Calculated properties

A15 Nb3Si (Pm-3n)
functional: r2SCAN
near-Fermi-level density of states (DOS, window half-width ≈ 0.4 eV): 1.032 states/eV per atom

Al6PtBa (P4/mmm, tetragonal), neutral Al antisite on the Pt site, 32 atoms/cell
functional: LDA
near-Fermi-level density of states (DOS, window half-width ≈ 0.4 eV): 0.267 states/eV per atom

Y2RuNi (P4/mmm), Ta substituting for Y, 1 in 16
functional: TM
near-Fermi-level density of states (DOS, window half-width ≈ 0.4 eV): 0.526 states/eV per atom

Cu2BaSi (R-3m, rhombohedral), substitutional Li on the Cu site, site fraction 1/16
functional: r2SCAN
near-Fermi-level density of states (DOS, window half-width ≈ 0.4 eV): 0.398 states/eV per atom

Cu22Zn2Zr3Mg9 (P31m, trigonal), well-separated dopants
functional: vdW-DF-cx
near-Fermi-level density of states (DOS, window half-width ≈ 0.4 eV): 0.406 states/eV per atom

LaRh6Si4 (P-6m2)
functional: r2SCAN+SOC
near-Fermi-level density of states (DOS, window half-width ≈ 0.4 eV): 0.347 states/eV per atom

IrSc2O6 (P42/mnm, tetragonal)
functional: MS-PBEl
near-Fermi-level density of states (DOS, window half-width ≈ 0.4 eV): 0.600 states/eV per atom

TlLu3C (Pm-3m, cubic), substitutional Sr on the Lu site, site fraction 1/24
functional: SG4
near-Fermi-level density of states (DOS, window half-width ≈ 0.4 eV): 0.452 states/eV per atom

IrRu2Hf3 (P4/mmm, tetragonal), neutral Ru antisite on the Ir site, 24 atoms/cell
functional: AM05
near-Fermi-level density of states (DOS, window half-width ≈ 0.4 eV): 0.531 states/eV per atom

SnPbSi4CGe5 (R3)
functional: SG4
near-Fermi-level density of states (DOS, window half-width ≈ 0.4 eV): 0.201 states/eV per atom

Hf2TiCr2N5 (R-3m, rhombohedral)
functional: r2SCAN
near-Fermi-level density of states (DOS, window half-width ≈ 0.4 eV): 0.285 states/eV per atom
spin polarisation of the electronic states near the Fermi level: -0.80 %
maximum local spin moment: 2.520 μB

In7Pd2Ca (I4/mmm, tetragonal), neutral In vacancy (5-fold site), 30 atoms/cell
functional: vdW-DF-cx
near-Fermi-level density of states (DOS, window half-width ≈ 0.4 eV): 0.416 states/eV per atom